DFT results

Formula; Space group; Case; Functional; Remark; Result
tetragonal Cs₂VF₄; I4/mmm, #139; -; hybrid DFT (HSE06); not the ground state; max. atomic spin moment ms 2.442 μ_B
rhombohedral SmTlS₂; R3̄m, #166; (112̄0) face, 4.1 Å film; DFT (r2SCAN); -; max. atomic spin moment ms 5.042 μ_B
orthorhombic dicalcium manganate; Pbam, #55; (010) face, 9.2 Å film; DFT (r2SCAN); -; max. atomic spin moment ms 2.682 μ_B
orthorhombic magnesium silicon nitride; Pna2₁, #33; Re_{Mg} center, 12.5% Re; hybrid DFT (HSE06); doubtful: differences from other cells or methods may come from unequal k-meshes, smearings or other settings; max. atomic spin moment ms 0.469 μ_B
cubic Co₄InO₈; F4̄3m, #216; (001) face, 4.1 Å film; HSE12; doubtful: differences from other cells or methods may come from unequal k-meshes, smearings or other settings; max. atomic spin moment ms 1.595 μ_B
alpha-copper(II) pyrovanadate; -; (010) face, 5.1 Å film; HISS; not the ground state; max. atomic spin moment ms 0.764 μ_B
orthorhombic CaV₂O₅; Pmmn, #59; -; PBEsol+SOC; not the ground state; "max. atomic spin moment ms 0.965 μ_B; maximum absolute local orbital moment 0.018 μ_B"
Cs₂CrF₆; -; (110)-oriented film, about 13 Å thick; hybrid DFT (HSE06); -; max. atomic spin moment ms 1.746 μ_B
Sr3V2O8; R-3m; Ir substituting for Sr (10-fold site), 1 in 6; r2SCAN+D3(BJ); doubtful: differences from other cells or methods may come from unequal k-meshes, smearings or other settings; max. atomic spin moment ms 1.932 μ_B
monoclinic CaLa₂RuO₆; P2₁/c, #14; -; DFT-PBEsol; -; max. atomic spin moment ms 1.197 μ_B
CoCuCrS4; P222; -; hybrid DFT (HSE06); doubtful; max. atomic spin moment ms 2.314 μ_B
hexagonal holmia; -; -; DFT (LDA); not the ground state; max. atomic spin moment ms 3.838 μ_B
orthorhombic ScMnAlS₄; Imma, #74; -; AM05; -; max. atomic spin moment ms 4.205 μ_B
trigonal In₂Al₂AsSb₃; P3m1, #156; neutral V_{Al} center (next to 1 As and 3 Sb), 32-atom cell; DFT (r2SCAN); -; max. atomic spin moment ms 0.089 μ_B
tetragonal LuCr₄Al₈; I4/mmm, #139; -; BLYP; doubtful; max. atomic spin moment ms 0.214 μ_B
orthorhombic DySI; Pmmn, #59; two-dimensional structure, 1 layer; BEEF-vdW; not the ground state; max. atomic spin moment ms 4.700 μ_B